amorphous In-Ga-Zn-O (In:Ga:Zn = 3:2:1), O atom (bonded to 1 In, 1 Ga and 2 Zn at 1.83 to 2.29 Å), quenched structure 3, no defects | r²SCAN with semicore states (remark: such values missed their lab check; a learned potential made the glass) | C_Q(¹⁷O): -2.66 MHz
amorphous In-Zn oxide (In:Zn = 1:2), O atom (bonded to 2 In and 1 Zn at 2.02 to 2.18 Å), defect-free, quenched sample 5 | r²SCAN with semicore states (remark: such values missed their lab check; a learned potential made the glass) | C_Q(¹⁷O): 1.85 MHz
non-crystalline In-Zn oxide of metal composition In:Zn = 1:1, O atom (bonded to 3 In and 1 Zn; 3.89 Å from the defect) at interstitial H (charge -1; as H on metal; nearest metals In at 1.8 Å, In at 1.9 Å, Zn at 2.9 Å, Zn at 3.0 Å and Zn at 3.2 Å) | r2SCAN (remark: such values missed their lab check; a learned potential made the glass; usually not the lowest form at this charge) | C_Q(¹⁷O): 2.66 MHz | asymmetry η$_Q$ of the quadrupole coupling tensor: 0.77
reduced-density amorphous InGaZnO$_4$ (ρ = 4.75 g cm⁻³), O atom (bonded to 1 Ga and 2 Zn; to 1 In, 1 Ga and 2 Zn without the defect; 3.29 Å from the defect) at two interstitial H from a split H2 (charge 0; as one H on metal and a hydroxyl; the metals nearest to either H are Zn at 1.6 Å, Ga at 2.5 Å, Zn at 2.5 Å, Ga at 3.2 Å and In at 3.7 Å) | HSE06 on r²SCAN geometries (remark: such values missed their lab check; a learned potential made the glass) | C_Q(¹⁷O): 3.66 MHz
non-crystalline In-Zn oxide of metal composition In:Zn = 1:5, O atom (bonded to 1 In and 3 Zn; 3.64 Å from the defect) at an O vacancy (charge 0; the missing O was bonded to 1 In and 3 Zn; nearest metals Zn at 1.5 Å, Zn at 2.0 Å, Zn at 2.4 Å, In at 2.5 Å and Zn at 3.1 Å) | HSE06 on r²SCAN geometries (remark: such values missed their lab check; a learned potential made the glass) | C_Q(¹⁷O): -2.75 MHz
amorphous Ga-Zn oxide (Ga:Zn = 1:5), O atom (bonded to 4 Zn; 3.19 Å from the defect) at an O vacancy (charge +2; the missing O was bonded to 4 Zn; nearest metals Zn at 2.3 Å, Zn at 2.4 Å, Zn at 2.6 Å, Zn at 3.3 Å and Zn at 3.4 Å) | r2SCAN (remark: such values missed their lab check; a learned potential made the glass) | C_Q(¹⁷O): -3.36 MHz | asymmetry η$_Q$ of the quadrupole coupling tensor: 0.27
non-crystalline Ga-Zn oxide of metal composition Ga:Zn = 1:2, O atom (bonded to 1 Ga and 2 Zn; to 1 Ga and 3 Zn without the defect; 3.60 Å from the defect) at interstitial H (charge -1; as a hydroxyl; nearest metals Zn at 2.2 Å, Zn at 2.4 Å, Zn at 2.5 Å, Zn at 2.6 Å and Zn at 2.7 Å) | HSE06 on r²SCAN geometries (remark: such values missed their lab check; a learned potential made the glass; metals trap two of the electrons, and in HSE06 such forms are almost never as stable as charge +1; includes a lasting rearrangement of the glass) | C_Q(¹⁷O): 4.74 MHz
non-crystalline In-Zn oxide of metal composition In:Zn = 2:1, O atom (bonded to 2 In and 2 Zn; 2.88 Å from the defect) at an O vacancy (charge 0; the missing O was bonded to 3 In; nearest metals In at 1.9 Å, In at 2.0 Å, In at 2.5 Å, Zn at 3.0 Å and Zn at 3.1 Å) | LAK on r²SCAN geometries (remark: such values missed their lab check; a learned potential made the glass) | C_Q(¹⁷O): 2.78 MHz
non-crystalline Ga-Zn oxide of metal composition Ga:Zn = 1:1, O atom (bonded to 1 Ga and 3 Zn at 1.82 to 2.06 Å), quenched structure 8, no defects | r²SCAN with semicore states (remark: such values missed their lab check; a learned potential made the glass) | C_Q(¹⁷O): -3.26 MHz
non-crystalline In-Ga oxide of metal composition In:Ga = 1:1, O atom (bonded to 2 In and 1 Ga; to 1 In and 2 Ga without the defect; 1.95 Å from the defect) at an O vacancy (charge +2; the missing O was bonded to 4 In; nearest metals In at 2.1 Å, In at 2.2 Å, In at 2.2 Å, In at 2.2 Å and Ga at 3.4 Å) | r2SCAN (remark: such values missed their lab check; a learned potential made the glass) | C_Q(¹⁷O): 4.93 MHz | asymmetry η$_Q$ of the quadrupole coupling tensor: 0.58
amorphous In-Ga-Zn-O (In:Ga:Zn = 2:1:1), O atom (bonded to 1 In, 1 Ga and 1 Zn; 3.65 Å from the defect) at interstitial H (charge +1; as a hydroxyl; nearest metals Ga at 2.4 Å, Ga at 2.6 Å, Ga at 2.8 Å, In at 3.1 Å and Zn at 3.1 Å) | r2SCAN (remark: such values missed their lab check; a learned potential made the glass) | C_Q(¹⁷O): 5.38 MHz | asymmetry η$_Q$ of the quadrupole coupling tensor: 0.55
amorphous In-Ga-Zn oxide (In:Ga:Zn = 2:1:3), O atom (bonded to 1 In, 1 Ga and 1 Zn; 1.76 Å from the defect) at interstitial H (charge -1; as a hydroxyl; nearest metals Zn at 2.4 Å, Ga at 2.4 Å, In at 2.6 Å, In at 2.8 Å and Zn at 3.0 Å) | LAK on r²SCAN geometries (remark: such values missed their lab check; a learned potential made the glass; metals trap two of the electrons, and in HSE06 such forms are almost never as stable as charge +1) | C_Q(¹⁷O): 3.65 MHz
non-crystalline In-Zn oxide of metal composition In:Zn = 1:3, O atom (bonded to 1 In and 3 Zn at 1.87 to 2.23 Å), quenched structure 7, no defects | LAK on r²SCAN geometries (remark: such values missed their lab check; a learned potential made the glass; the sign means little, as η is near 1) | C_Q(¹⁷O): -2.55 MHz
amorphous In-Ga-Zn-O (In:Ga:Zn = 5:1:6), O atom (bonded to 2 In and 1 Ga; 3.31 Å from the defect) at interstitial H (charge +1; as a hydroxyl; nearest metals In at 2.4 Å, Zn at 2.5 Å, In at 2.6 Å, In at 2.7 Å and In at 3.0 Å) | r2SCAN (remark: such values missed their lab check; a learned potential made the glass; the sign means little, as η is near 1) | C_Q(¹⁷O): 5.30 MHz | asymmetry η$_Q$ of the quadrupole coupling tensor: 0.97
amorphous In-Ga-Zn-O (In:Ga:Zn = 1:2:1), O atom (bonded to 1 In, 1 Ga and 1 Zn; 3.85 Å from the defect) at interstitial H (charge +1; as a hydroxyl; nearest metals Ga at 2.5 Å, Zn at 2.5 Å, Zn at 2.6 Å, In at 2.8 Å and Ga at 3.0 Å) | HSE06 on r²SCAN geometries (remark: such values missed their lab check; a learned potential made the glass) | C_Q(¹⁷O): 6.39 MHz
amorphous In-Ga-Zn oxide (In:Ga:Zn = 5:1:3), O atom (of a hydroxyl; neighbours In at 2.20 Å (which has 5 O), In at 2.21 Å (6 O), Zn at 2.38 Å (5 O); H at 0.965 Å; 0.97 Å from the defect) at interstitial H (charge -1; as a hydroxyl; nearest metals Zn at 2.6 Å, Zn at 2.6 Å, In at 2.6 Å, In at 2.6 Å and Ga at 2.7 Å) | LAK on r²SCAN geometries (remark: such values missed their lab check; a learned potential made the glass; metals trap two of the electrons, and in HSE06 such forms are almost never as stable as charge +1; includes a lasting rearrangement of the glass) | C_Q(¹⁷O): -6.56 MHz | asymmetry η$_Q$ of the quadrupole coupling tensor: 0.19